| Crystal | Case | Functional | N(E) within ~0.4 eV of EF [states/eV per atom] |
|---|---|---|---|
| tetragonal ZrAl3 | Ga(Al) center (site 2 of 3), 8.33% Ga | SCAN | 0.271 |